Task: estimate the r²SCAN result for ZnNi6Fe (Fm-3m).
Answer: ΔH_f -0.1 eV/atom

Q: What does r²SCAN give for Cr3Na5O6 (R-3m)?
A: The ΔH_f is -1.9 eV/atom.

Task: estimate the LDA result for SnVTi2 (P4_2/mmc).
Answer: ΔH_f -0.2 eV/atom

Q: What does r2SCAN+rVV10 give for PbBaCs2Cl6 (P2_1/c)?
A: The ΔH_f is -2.2 eV/atom.